First-principles data

r²SCAN run on Hf5Mn4Co in P4/mmm finished: maximum ρλ over the transport axes = 33.8 ×10⁻¹⁶ Ω m², current spin polarization = -5 %